* SbVTe₄ (P6₃/mmc): PBE+D3(BJ) volume 26.8 A^3/atom
* Heusler FeCo₂Ge, under 10 GPa pressure: DFT-PBE volume 11.2 A^3/atom